Computed values

At the HSE06 level, pseudobrookite-type ferrous dititanate(001) surface (terminated by O over Ti, from the bulk band edges) shows an ionization potential of 5.51 eV.
According to r²SCAN+rVV10, Bi3GaS6(010) surface (space group Cmc21, orthorhombic) (terminated by 2 S over S, from the bulk band edges) has an ionization potential of 6.55 eV.
According to HSE06, the (210) surface of Na3OCl (space group Pm-3m) (ending in half a plane of NaCl over Na2O, from the bulk band edges) has an ionization potential of 5.07 eV.
According to HSE06, the (10-10) surface of KNaThF6 (space group P-3) (ending in half a plane of Na over F, from the bulk band edges) has an ionization potential of 9.01 eV.
At the HSE06 level, C6H6CuN8O4(10-1) surface (space group P21/c, monoclinic) (terminated by OH over N, from the bulk band edges) shows an ionization potential of 7.30 eV.
According to r²SCAN, the (01-12) surface of Sr3MgTa2O9 (strontium magnesium tantalate) (space group P-3m1, trigonal) (terminated by a half-occupied layer of O over SrTaO, from the bulk band edges) has an ionization potential of 5.92 eV.
At the r²SCAN level, apatite-type Ba2La3Si3O12F(11-21) surface (terminated by F (out of LaOF) over a half-occupied layer of Ba2La4, O, O, 2 O, O, LaO (out of LaOF) and SiO2, from the bulk band edges) shows an ionization potential of 5.32 eV.
According to HSE06, KSmF4(001) surface (space group Pnma, orthorhombic) (terminated by K over F, from the bulk band edges) (remark: 4f levels left out) has an ionization potential of 8.08 eV.
At the HSE06 level, the (11-1) surface of NaOH (caustic soda) (space group P21/m, monoclinic) (terminated by O over NaH, from the bulk band edges) shows an ionization potential of 4.86 eV.
According to r²SCAN+U, the (01-1) surface of rhodonite (CaMn4Si5O15) (terminated by a half-occupied layer of O over Mn (out of MnO), O (out of MnO), a half-occupied layer of O and Si, from the bulk band edges) has an ionization potential of 5.92 eV.
At the HSE06 level, KZn(HPO4)(H2PO4)·H2O(110) surface (space group P-1, triclinic) (terminated by H (out of HO) over H (out of HO), O (out of HO), K, O (out of HO) and H2PO, from the bulk band edges) shows an ionization potential of 6.69 eV.
At the r²SCAN level, La3BiO7(011) surface (space group Cmcm, orthorhombic) (terminated by 2 O over O and 2 O, from the bulk band edges) shows an ionization potential of 6.04 eV.